Simulation summary

Formula	Functional	Remark	Static dielectric constant
amorphous Ta2O5-BaO (40 mol% BaO, balance Ta2O5)	r2SCAN	a learned potential made the glass	16.529